DFT results

Calculations on ScAsO4 (space group I41/a) (no spin) with r2SCAN meta-GGA yield a V/N of 10.3 A^3/atom.